Within r2SCAN+U, Tl3MoF6 in P21/c (gap: HSE06, wavelength: 215, thickness: 500) is found to have a theoretical EP at the smallest direct gap of 0.07 eV.

Within r2SCAN meta-GGA, orthorhombic NiPr₂Sn₄ in Pnma, #62 is found to have an average volume per atom of 25.3 Å³ per atom.

rhombohedral LiS₂V in R3̄m, #166 was studied in an independent-particle absorption spectrum (r2SCAN+rVV10, shifted to HSE06's gap), where its theoretical maximum solar cell efficiency for a film 30 nm thick equals 22.4 %, its theoretical optical absorption edge minus bandgap equals 0.07 eV, its birefringence Δn at 589 nm equals 1.120 and its refractive index at 589 nm equals 2.69.

Within r2SCAN+U, tetragonal NpO₆W in P4, #75 is found to have a formation enthalpy of -2.60 eV atom⁻¹.

Within Boltzmann equation in PET-OMat, on a structure that the potential relaxed and DFT didn't, hexagonal GdH₂S₂Y in P6̄m2, #187 (temperature: 300) is found to have a relative weight of the Wigner coherence term in κ_lat at room temperature (BTE with an ML interatomic potential) of 0.47 %, a fraction of the scattering of heat-carrying phonons arising from four-phonon (4ph) processes at room temperature in a Boltzmann transport calculation with a machine learning interatomic potential (MLIP) of 5.8 %, a thermal-conductivity-weighted median phonon mean free path at room temperature from the BTE with a machine-learning interatomic potential of 29.0 nm, a BTE-calculated a-axis lattice thermal conductivity κL at room temperature using a machine learning potential (MLP) of 12.17 W m-1 K-1, a lattice thermal conductivity along the b axis at room temperature from the Boltzmann transport equation with a machine-learning potential of 12.17 W m-1 K-1 and a c-axis phonon thermal conductivity κph at room temperature (Boltzmann transport equation, MLFF) of 6.81 W m-1 K-1.

orthorhombic SiTe₂ in Ibam, #72 was studied in r2SCAN meta-GGA, where its formation enthalpy equals -0.08 eV atom⁻¹.

orthorhombic Al₂GeO₅ in Imm2, #44 was studied in r2SCAN meta-GGA, where its high-frequency dielectric constant ε∞ (r2SCAN) equals 3.19.

Within r2SCAN meta-GGA, TiSiSe in P4/nmm is found to have an average volume per atom of 17.2 Å³ per atom.

hexagonal GeSb₂Te₄ in R3̄m, #166 (temperature: 600, bands: hse06, carriers: holes, doping: 19) was studied in strained cells' stresses (r2SCAN+rVV10), where its longitudinal elastic modulus (AMSET input) equals 66 GPa.

Measurements on GaAs0.25Sb0.75 (alloy, F-43m) find a band gap of 0.68 eV (polycrystal, 300 K, optical). Within HSE06 hybrid DFT, tetragonal AsGa₄Sb₃ in I4̄2m, #121 is found to have a theoretical bandgap of 0.88 eV.

Within r2SCAN+rVV10, cubic HfLiPtTl in F4̄3m, #216 is found to have a formation enthalpy of -0.59 eV atom⁻¹.

Within r2SCAN meta-GGA, cubic TcTi₂V(311) in Fm3̄m, #225 is found to have an electron work function of 3.54 eV.

rhombohedral HfO₆Se₂ in R3̄, #148 was studied in r2SCAN+rVV10, where its formation enthalpy equals -1.81 eV atom⁻¹.

Within r2SCAN with the coupling to phonons, Hf8C2O in C2/m is found to have an electronic heat capacity coefficient γel (r2SCAN functional) of 13.02 mJ/(mol K²).

Within r2SCAN meta-GGA, SrBe2Si2O7 in Pmn21 is found to have a bulk elastic modulus of 81 GPa.

monoclinic As₃PSi₂Zn₂ in C2, #5 was studied in a fit to the RPA's screening (on r2SCAN's bands), where its inverse screening length μ equals 1.23 Å⁻¹.

Within HSE06 hybrid DFT, wollastonite-type CaGeO₃ is found to have a theoretical bandgap of 5.42 eV.

Cu3HgZn2GaSiTe8 in P-4 (temperature: 600, bands: hse06, carriers: holes, doping: 19) was studied in phonons at Γ and the response to a field (r2SCAN), where its static dielectric constant used in AMSET equals 13.8 and its effective polar-mode energy Epo equals 17 meV.

D03 TaW₃(211) was studied in r2SCAN meta-GGA, where its γ_surf equals 3.67 J m-2.

Within r2SCAN meta-GGA, hexagonal N₆Ta₄Zr in P6₃22, #182 is found to have a modulus of rigidity of 194 GPa and a Young's modulus E of 477 GPa.

Within HSE06 hybrid DFT, triclinic O₈P₂Zn₃ in P1̄, #2 is found to have a theoretical bandgap of 5.24 eV.

In the lab, O2Ti (P42/mnm) shows a Young's modulus of 273 GPa (density 4200 kg/m3, read from graph). In the lab, O2Ti (rutile, P42/mnm) shows a shear modulus of 108.1 GPa (isotropic polycrystalline average). Within r2SCAN meta-GGA, OI-O₂Ti is found to have a modulus of rigidity of 120 GPa and a Young's modulus E of 311 GPa.

monoclinic CoNiP₄ in P2/m, #10 was studied in r2SCAN meta-GGA, where its average volume per atom equals 13.4 Å³ per atom.

Within anisotropic Eliashberg theory in r2SCAN, monoclinic C₆MoNb₃Ti₂ in C2/m, #12 is found to have a superconducting transition temperature from anisotropic Eliashberg theory with the r2SCAN functional of 15.6 K.